Task: estimate the PBEsol result for AgZnAsO4 [I-4] (under biaxial strain of +1.5% in the (001) plane).
Answer: ΔE vs. the undeformed cell 1.265 meV per atom and half-trace of the in-plane stress tensor (compression negative) 0.906 GPa